Q: What does PET-OMAD-S (machine-learned potential) give for YSn<sub>3</sub>Sb<sub>4</sub> (space group #221)?
A: The ΔE<sub>f</sub> is -0.2 eV per atom.

Q: What does HSE06 give for ordered Y<sub>3</sub>Al<sub>0.5</sub>Ga<sub>0.5</sub>Se<sub>2</sub> (space group #12) (+0.5% biaxial strain in the (001) plane)?
A: The volume is 25 Å^3/atom.

Q: What does rMGGAC give for IrTeBr (space group P3m1)?
A: The effective mass of electrons is 1.04 m₀.

Q: What does PBEsol+U give for LiZnSbO<sub>4</sub> (space group #82)?
A: The softest optical mode frequency at q = 0 (negative if unstable) is 145.9 cm^-1.